Computed values

With r2SCAN, we obtain for monoclinic In3Ir2Sr2 (C2/m, no. 12) a volume-normalized absorption cross section of a small nanosphere in water (400–700 nm) of 19 μm²/μm³ and a volume-normalized absorption cross section of a small nanosphere in water (700–1350 nm) of 6.3 μm²/μm³.
Calculations on Er2NiAs2 (P63/mmc) with r2SCAN yield a width of the hyperbolic frequency range of 0.14 eV and an average interband ε₂ between 800 and 2500 nm of 14.